Calculated properties

Within PET-OMAD-S (machine-learned potential), AgCu (Pmma) is found to have a bulk modulus of 133 GPa.
Within LDA, Ge3C (P-3m1) is found to have a bulk modulus of 103 GPa.
Ba3MgO (Pm-3m) was studied in AM05, where its bulk modulus equals 33 GPa.
Cd3Zn3Te5Se (Cm) was studied in rVV10, where its bulk modulus equals 33 GPa.
Within PBEsol, Cd4SO3 (Cm) (remark: doubtful) is found to have a bulk modulus of 47 GPa.
BaSr2SnC (P4/mmm) was studied in MACE-MPA-0 (machine-learned potential) (remark: doubtful: it relaxed to a cell whose proportions differ from the given one's by over 8%), where its bulk modulus equals 25 GPa.
Within PBEsol, Ca2Ag3 (P-3m1) is found to have a bulk modulus of 34 GPa.
BeAg2GeSe4 (I-42m) was studied in PET-OMat-S (machine-learned potential), where its bulk modulus equals 53 GPa.
Within MACE-MPA-0 (machine-learned potential), ordered Sc2In0.5Al0.5 (P-6m2) is found to have a bulk modulus of 68 GPa.
MgPb2SnSe4 (C2/m) was studied in PBEsol, where its bulk modulus equals 55 GPa.
CaLiLuIn (F-43m) was studied in SevenNet-l3i5 (machine-learned potential), where its bulk modulus equals 39 GPa.
Within MACE-MPA-0+D3(BJ) (machine-learned potential), K5AuBi2 (R-3m) is found to have a bulk modulus of 19 GPa.
Within PBEsol, Ca2LaGaN (P4/mmm) is found to have a bulk modulus of 60 GPa.
Within PBEsol, CaPdTe (F-43m) is found to have a bulk modulus of 71 GPa.
Ti2AgCu (P4mm) was studied in HSE06, where its bulk modulus equals 132 GPa.
Within PBEsol, AgIn4AlSe8 (P-42m) is found to have a bulk modulus of 30 GPa.
ZrPtSi2 (R-3m) was studied in PET-OMat-S (machine-learned potential), where its bulk modulus equals 144 GPa.
Within PBEsol, V2In (I4/mmm) is found to have a bulk modulus of 147 GPa.
InScAlN3 (C2/m) was studied in PBEsol, where its bulk modulus equals 208 GPa.
ZnSbO2I (P21/m) was studied in PBEsol, where its bulk modulus equals 41 GPa.
Within PET-OMat-S (machine-learned potential), Al3Ga2NPAs3 (Cm) is found to have a bulk modulus of 76 GPa.
SrTlB2O6 (R-3) was studied in PBEsol, where its bulk modulus equals 90 GPa.
Ba2Rh4Ge2AsP (Amm2) was studied in PET-OMAD-S (machine-learned potential), where its bulk modulus equals 76 GPa.
Within HSE06, Y3NbO7 (Cmcm) is found to have a bulk modulus of 150 GPa.